According to PBEsol, Cs₂Rb₂NI (space group Pm, no. 6) has a crystallographic density Dx of 3.031 g/cm3, a nearest-neighbor distance averaged over all atoms of 2.875 Å, an a-axis lattice constant of 8.073 Å, a unit cell dimension b of 5.700 Å, a cell length c of 14.17 Å and a β (conventional cell) of 104.0 degrees.
At the PBEsol level, Y₂O₂Se (space group I4/mmm, no. 139) shows a crystallographic density Dx of 5.589 g/cm3, a nearest-neighbor distance averaged over all atoms of 2.414 Å, an a-axis lattice constant of 3.789 Å, a cell length c of 11.95 Å and a ⟨dNN⟩ (Y site, 4-fold coordination) of 2.201 Å.
According to PBEsol, Rh₂CdSn (space group Fm3̄m, no. 225) (remark: doubtful) has a crystallographic density Dx of 11.24 g/cm3.
At the PBEsol level, GaAlSe₃ (space group R3̄, no. 148) shows a crystallographic density Dx of 5.328 g/cm3, a nearest-neighbor distance averaged over all atoms of 2.514 Å, an a-axis lattice constant of 6.435 Å, a cell length c of 17.40 Å and a ⟨dNN⟩ (Se site, 4-fold coordination) of 2.577 Å.
According to PBE, CdSe (space group P6₃/mmc, no. 194) has a crystallographic density Dx of 6.637 g/cm3, a nearest-neighbor distance averaged over all atoms of 2.882 Å, an a-axis lattice constant of 4.063 Å, a cell length c of 6.697 Å and a ⟨dNN⟩ (Cd site, 6-fold coordination) of 2.882 Å. As measured, CdSe (P63mc) has a density of 5.74 g/cm³ (300 K).
At the PBE level, Ca₂AsF (space group R3̄m, no. 166) shows a crystallographic density Dx of 3.194 g/cm3, a nearest-neighbor distance averaged over all atoms of 2.834 Å, an a-axis lattice constant of 4.184 Å, a cell length c of 17.91 Å and a ⟨dNN⟩ (As site, 6-fold coordination) of 2.851 Å.
According to PBE, Hf₂Fe₄InAs (space group R3̄m, no. 166) has a crystallographic density Dx of 11.19 g/cm3, a nearest-neighbor distance averaged over all atoms of 2.555 Å, an a-axis lattice constant of 4.336 Å, a cell length c of 21.05 Å and a ⟨dNN⟩ (Hf site, 14-fold coordination) of 2.824 Å.
At the PBE level, Al₆C₃P₂ (space group R3̄m, no. 166) shows a crystallographic density Dx of 2.688 g/cm3, a nearest-neighbor distance averaged over all atoms of 2.110 Å, an a-axis lattice constant of 3.510 Å, a cell length c of 45.13 Å and a ⟨dNN⟩ (P site, 4-fold coordination) of 2.303 Å.
According to PBEsol, In5PBiSb3 (space group R3m) has a crystallographic density Dx of 5.879 g/cm3, a nearest-neighbor distance averaged over all atoms of 2.747 Å, an a-axis lattice constant of 4.547 Å, a cell length c of 55.81 Å and a ⟨dNN⟩ (Bi site, 4-fold coordination) of 2.860 Å.
At the PBEsol level, willemite-II Si₃N₄ shows a crystallographic density Dx of 3.470 g/cm3, a nearest-neighbor distance averaged over all atoms of 1.746 Å, an a-axis lattice constant of 6.451 Å and a shortest Si nearest-neighbor distance of 1.746 Å. In experiments on Si3N4 (phase not stated), the density is 3183 kg/m³ (273 K).
At the PBE+D3(BJ) level, Mo₂S₃Se (space group P6̄m2, no. 187) (P6̄m2 site ordering, fraction of unlike pairs = 20%) shows a crystallographic density Dx of 5.698 g/cm3, a nearest-neighbor distance averaged over all atoms of 2.422 Å, an a-axis lattice constant of 3.179 Å and a cell length c of 24.45 Å.
At the rev-vdW-DF2 level, PbGeCO (space group P3m1, no. 156) shows a crystallographic density Dx of 7.864 g/cm3, a nearest-neighbor distance averaged over all atoms of 2.065 Å, an a-axis lattice constant of 3.330 Å, a cell length c of 6.768 Å and a ⟨dNN⟩ (Ge site, 4-fold coordination) of 1.961 Å.